First-principles data

Q: What does rev-vdW-DF2 give for Al(CH3CH(CH2)CH3)3I adsorbed on Al/Cu-terminated θ-CuAl2(101)?
A: The shortest I–Al bond length between adsorbate and surface is 2.72 Å, the shortest I–Cu bond length between adsorbate and surface is 2.80 Å, the maximum Al-C bond length within the adsorbate is 2.02 Å, the length of the longest C-C bond within the adsorbed species is 1.54 Å and the intramolecular Al–I bond length of the adsorbed species is 2.98 Å.